Computed values

## Hf₈C₃N₃ (C2/m, #12), 67% unlike-species pairs, C2/m ordering
MS2 results
remark: doubtful: it includes the strain energy of another functional's geometry
energy difference ΔE with respect to the C2/m arrangement having 33% dissimilar-atom pairs: -12.05 meV atom⁻¹